Within DFT-r2SCAN, interstitial N in beta-Si3N4 [P63/m] (charge -1, on the N site with 3 Si at 1.73 to 1.74 Å) is found to have a Bader charge of N (one atom 0.0 Å from the defect's centre) of -1.57 e, a Bader charge of N (one atom 1.5 Å from the defect's centre) of -1.57 e, a Bader charge of Si (one atom 1.7 Å from the defect's centre) of 3.08 e, a Bader charge of Si (one atom 1.8 Å from the defect's centre) of 3.12 e, a Bader charge of Si (one atom 2.2 Å from the defect's centre) of 3.08 e and a Bader charge of N (one atom 2.3 Å from the defect's centre) of -2.30 e.
An N atom (in C2H6N; bonded to 2 C, and to Al of the surface) of reacted Ta(NMe2)5 (split into C8H24N4Ta (on Al and O) and C2H6N (on Al)) on bare, unpassivated (0001) surface of the α polymorph of Al2O3 (θ = 0.73 nm⁻²) was studied in r²SCAN on r²SCAN+rVV10 geometries (remark: other products may be lower), where its Bader charge of N (ground state) equals -1.46 e, its Bader charge of N (with the core hole, counting its charge) equals -1.28 e and its adsorbate's gain of Bader electrons with the core hole (which overstates the charge transfer) equals 0.14.
Within r²SCAN on r²SCAN+rVV10 geometries, an N atom (in NH3, which has no bond to the surface; bonded to 3 H; accepting an H bond from O) of reacted NH2 (turned into NH3 (with H from the slab, with no bond to the surface)) on TiN(111) with a mixed O/OH termination (O:OH = 2:1) filling all sites of the next N layer (θ = 1.08 nm⁻²) (remark: an idealized termination; other products may be lower; a charge-transfer final state, so the main line may lie higher) is found to have a Bader charge of N (with the core hole, counting its charge) of -1.47 e and an adsorbate's gain of Bader electrons with the core hole (which overstates the charge transfer) of 0.57.
An N atom (bonded to 2 C and Si) of intact adsorbed SiMe2(NMe2)2 on bare (001) surface of C54-TiSi2 (θ = 0.64 nm⁻²) was studied in r²SCAN on r²SCAN+rVV10 geometries (remark: the thin slab distorts; the surface is metastable, as it has a lower form; the hole is probably overscreened in this small cell), where its Bader charge of N (with the core hole, counting its charge) equals -1.34 e and its adsorbate's gain of Bader electrons with the core hole (which overstates the charge transfer) equals 0.31.
A surface N atom (bonded to 2 H and Al, and to Al of the adsorbate; donating 2 H bonds to N; level with the adsorbate-free surface's top heavy atom) beside the adsorbed product of the step N-H* + AlMe2(OiPr) → N-AlMe(OiPr)* + CH4 on AlN(10-10), with one NH2 on each top Al and one H on each top N (coverage 1.08 per nm²) was studied in r²SCAN on r²SCAN+rVV10 geometries (remark: the product may have lower forms), where its Bader charge of N (ground state) equals -1.74 e and its Bader charge of N (with the core hole, counting its charge) equals -1.51 e.
An N atom (bonded to N) of intact adsorbed N2O on (-111)-oriented monoclinic HfO2 after surface hydroxylation (2.3 × 10¹⁴ terminal and 2.3 × 10¹⁴ bridging OH groups/cm²) (θ = 0.76 nm⁻²) was studied in r²SCAN on r²SCAN+rVV10 geometries, where its Bader charge of N (ground state) equals 0.50 e.
An N atom (in C6H16NSi; bonded to 2 C and Si; accepting an H bond from O) of the adsorbed product of the step O-H* + SiMe3(NEt2) → O-SiMe2(NEt2)* + CH4 on α-cristobalite SiO2(101) with 4.9 single silanols per nm² (coverage 0.61 per nm²) was studied in r²SCAN on r²SCAN+rVV10 geometries (remark: the product may have lower forms), where its Bader charge of N (ground state) equals -1.49 e, its Bader charge of N (with the core hole, counting its charge) equals -1.32 e and its adsorbate's gain of Bader electrons with the core hole (which overstates the charge transfer) equals 0.13.
Within r²SCAN on r²SCAN+rVV10 geometries, an N atom (in C6H6N; bonded to H and C, and to Ti of the surface) of the adsorbed product of the step OH* + aniline → NHPh* + H2O on hydroxylated anatase TiO2(001) slab with 4.7 terminally bound OH per nm² of surface (θ = 0.78 nm⁻²) (remark: the real surface's full reconstruction is left out; the product may have lower forms) is found to have a Bader charge of N (ground state) of -1.32 e, a Bader charge of N (with the core hole, counting its charge) of -1.24 e and an adsorbate's gain of Bader electrons with the core hole (which overstates the charge transfer) of 0.39.
An N atom (bonded to 2 C and Si, and to Ru of the surface) of intact adsorbed trimethyl(pyrrolidino)silane on clean Ru(0001) (θ = 0.99 nm⁻²) was studied in r²SCAN on r²SCAN+rVV10 geometries, where its Bader charge of N (ground state) equals -1.38 e, its Bader charge of N (with the core hole, counting its charge) equals -1.27 e and its adsorbate's gain of Bader electrons with the core hole (which overstates the charge transfer) equals 0.46.
Within r²SCAN on r²SCAN+rVV10 geometries, a surface N atom (bonded to H and 3 Ga; level with the adsorbate-free surface's top heavy atom) beside reacted HBr (split into Br (on Ga) and H (on N)) on clean GaN(10-10) (θ = 1.01 nm⁻²) (remark: other products may be lower) is found to have a Bader charge of N (ground state) of -1.50 e and a Bader charge of N (with the core hole, counting its charge) of -1.33 e.
An N atom (in C6H17N2OZr; bonded to 2 C and Zr) of the adsorbed product of the step O-Zr(NEtMe)3* + H2O → O-Zr(NEtMe)2(OH)* + HNEtMe (earlier: Zr(NEtMe)4 binds at O-H and loses NEtMe as HNEtMe) on amorphous InGaZnO4 bearing 6.9 OH groups per square nanometer (θ = 0.86 nm⁻²) was studied in r²SCAN on r²SCAN+rVV10 geometries (remark: one small patch, and a learned potential made the glass; the surface is metastable, as it has a lower form; the product may have lower forms), where its Bader charge of N (ground state) equals -1.29 e, its Bader charge of N (with the core hole, counting its charge) equals -1.22 e and its adsorbate's gain of Bader electrons with the core hole (which overstates the charge transfer) equals 0.23.
Within DFT-r2SCAN, the (C_{S}–N_{S}) defect complex in tungstenite (WS2) [P6_3/mmc] (2H polytype, at the measured lattice, charge -1, atom: N with 1 C at 1.68 Å and 3 W at 2.04 Å, part of the defect) is found to have a Bader charge of N (ground state) of -1.10 e.
An N atom (bonded to 2 C, and to W of the surface) of intact adsorbed pyridine on bare W(110) (coverage 0.88 per nm²) was studied in r²SCAN on r²SCAN+rVV10 geometries, where its Bader charge of N (ground state) equals -1.26 e, its Bader charge of N (with the core hole, counting its charge) equals -1.22 e and its adsorbate's gain of Bader electrons with the core hole (which overstates the charge transfer) equals 0.85.
Within r²SCAN on r²SCAN+rVV10 geometries, an N atom (in C6H18N3Sn; bonded to 2 C and Sn) of reacted Sn(NMe2)4 (split into C6H18N3Sn (on Si) and C2H6N (on Si)) on adsorbate-free Si(100) with buckled Si-Si dimers in a p(2×2) arrangement (θ = 0.85 nm⁻²) (remark: other products may be lower) is found to have a Bader charge of N (ground state) of -1.29 e, a Bader charge of N (with the core hole, counting its charge) of -1.21 e and an adsorbate's gain of Bader electrons with the core hole (which overstates the charge transfer) of 0.23.
Within r²SCAN on r²SCAN+rVV10 geometries, an N atom (in C6H18N3O3Zr; bonded to 2 C and Zr, and to Zr of the surface; one of 2 alike) of the adsorbed product of the step O-Zr(NMe2)3* + O3 → O-Zr(NMe2)2(NMeCH2-OOOH)* (earlier: Zr(NMe2)4 binds at O-H and loses NMe2 as HNMe2) on hydroxyl-covered monoclinic ZrO2(-111) with a bridging OH density of 4.5 × 10¹⁴ cm⁻² (θ = 0.75 nm⁻²) (remark: the product may have lower forms) is found to have a Bader charge of N (ground state) of -1.30 e, a Bader charge of N (with the core hole, counting its charge) of -1.22 e, an adsorbate's gain of Bader electrons with the core hole (which overstates the charge transfer) of 0.22 and a range of the initial-state N 1s shifts over the like atoms (highest less lowest) of 0.08 eV.
Within DFT-r2SCAN, an extra N atom in amorphous Ru50Ta50 (in one cell, at the most stable site, with nearby atoms Ta 2.04, Ta 2.06, Ru 2.09, Ta 2.09, Ta 2.17 Å away) (remark: a learned potential made the glass) is found to have a Bader charge of N of -1.56 e, a rough partial volume of N of 6.3 Å³ and a largest displacement of a host atom (one of Ta) of 0.45 Å.
Within DFT-r2SCAN, N_{i} migration in TiAl [P4/mmm] (at the top of the highest barrier on the 3D diffusion pathway, 2 Al and 2 Ti neighboring N) (remark: run without spin, though r2SCAN would give the crystal moments) is found to have a Bader charge of N of -2.05 e and a Bader volume of N of 13.2 Å³.
An N atom (bonded to 2 C and Si, and to Cu of the surface) of intact adsorbed SiMe3(NMe2) on clean Cu(111) (θ = 1.14 nm⁻²) was studied in r²SCAN on r²SCAN+rVV10 geometries (remark: the hole is probably overscreened in this small cell), where its Bader charge of N (with the core hole, counting its charge) equals -1.30 e and its adsorbate's gain of Bader electrons with the core hole (which overstates the charge transfer) equals 0.36.
An N atom (bonded to 1 N at 1.35 Å and 3 Ti at 2.01 to 2.06 Å; 2.7 Å from the defect's centre; in the electrode's outer plane) at interstitial O (2.4 Å into the electrode from the electrode's outer plane) in a stack of TiN(001)/m-ZrO2(010)/TiN(001) (+5.5 O/nm²) was studied in DFT-r2SCAN (remark: one small model of the interface; includes a wider rearrangement of the stack; atoms move off their sites), where its Bader charge of N (ground state) equals -0.91 e.
N on O's site next to a vacancy of O in wurtzite ZnO [P63mc] (charge -1, atom: N with 4 Zn at 1.91 to 1.93 Å, part of the defect) was studied in DFT-r2SCAN, where its Bader charge of N (ground state) equals -1.47 e.
An N atom (bonded to N and O) of intact adsorbed N2O on clean RuAl(110) (θ = 1.00 nm⁻²) was studied in r²SCAN on r²SCAN+rVV10 geometries (remark: at best metastable, as a reacted form is lower), where its Bader charge of N (ground state) equals 0.20 e, its Bader charge of N (with the core hole, counting its charge) equals -0.32 e and its adsorbate's gain of Bader electrons with the core hole (which overstates the charge transfer) equals 0.95.
Within DFT-r2SCAN, the (C_{N}–V_{O}) defect complex in sinoite (Si2N2O) (charge -1, atom: N with 3 Si at 1.70 to 1.75 Å, 2.8 Å from the defect) is found to have a Bader charge of N (ground state) of -2.31 e and a change in the Bader charge of N (from the perfect crystal) of 0.00 e.
A N_{i} center in 4H-SiC (4H polytype, charge +1, on the C site with 4 Si at 1.88 to 1.90 Å, atom: N with 1 C at 1.33 Å and 2 Si at 1.73 to 1.77 Å, part of the defect) was studied in DFT-r2SCAN, where its Bader charge of N (ground state) equals -1.96 e.
An N atom (bonded to 4 Ti at 1.96 to 2.05 Å; 4.7 Å from the defect's centre; in the electrode's outer plane) at Al on Ti's site (2.0 Å into the amorphous Al2O3 from the electrode's outer plane) in a stack of amorphous Al2O3 between TiN(001) electrodes with 5.2 more O per nm² was studied in DFT-r2SCAN (remark: one small model of the interface; the stack has a lower, rebuilt form; includes a wider rearrangement of the stack; atoms move off their sites), where its Bader charge of N (ground state) equals -1.60 e.
An N atom (in N2; bonded to N) of reacted N2O (split into N2 (on Ir) and O (on Ir)) on clean Ir(111) (θ = 0.98 nm⁻²) was studied in r²SCAN on r²SCAN+rVV10 geometries (remark: other products may be lower), where its Bader charge of N (ground state) equals 0.36 e, its Bader charge of N (with the core hole, counting its charge) equals -0.56 e and its adsorbate's gain of Bader electrons with the core hole (which overstates the charge transfer) equals 0.97.